First-principles data

r²SCAN+rVV10 predicts that a surface Rh atom (bonded to 9 Rh, and to Si of the adsorbate; 0.1 Å above the adsorbate-free surface's top heavy atom; one of 2 alike) beside reacted SiH2 (split into SiH (on Rh) and H (on Rh)) on bare Rh(111) slab (coverage 1.01 per nm²) (remark: other products may be lower) has a min. Rh-Rh bond distance of 2.62 Å, a maximum Rh–Rh bond length of 2.82 Å and a Rh–Si(ads) bond length of 2.28 Å.